Compound, Symmetry, Theory, Width of the fully spin-polarized energy window below the VBM [eV], Absolute difference between majority- and minority-spin CBM energies [eV]
NaSr2PuO6, "P2_1/c, no. 14", r2SCAN+U, 0.13, 0.21
GaNpSn2Br8, P2/m, r2SCAN+U, 0.23, 0.06
K3OsO4(OH)2, "P2_1/m, no. 11", DFT-r2SCAN, 1.38, 0.16
MgMn5Cr(PO4)6, "P1, no. 1", r2SCAN+U, 0.07, 0.02
C14H12Co3N2O12, "P-1, no. 2", r2SCAN+rVV10, 0.07, 0.32
PuSnBr5, "P2_1/m, no. 11", r2SCAN+rVV10, 0.69, 1.39
NaPu(PO4)2, C2/m, r2SCAN+U, 0.13, 0.53
UTeBr3, "P2/c, no. 13", r2SCAN+rVV10, 0.18, 1.14
K3Sr2PuO6, "C2/m, no. 12", r2SCAN+U, 0.80, 0.41
BaVS3, "Pnma, no. 62", DFT-r2SCAN, 0.53, 0.34
Ac2CdRuO6, "P2_1/c, no. 14", DFT-r2SCAN, 0.59, 1.07
C6H14CuO8, "P2_1/c, no. 14", r2SCAN+rVV10, 0.59, 2.97
KPuVO5, "C2/c, no. 15", r2SCAN+U, 1.29, 0.92
RaIrF6, "R-3, no. 148", DFT-r2SCAN, 0.26, 2.55
SrRuF6, P-1, DFT-r2SCAN, 0.73, 1.87
FeF2, "C2/m, no. 12", r2SCAN+U, 0.12, 0.20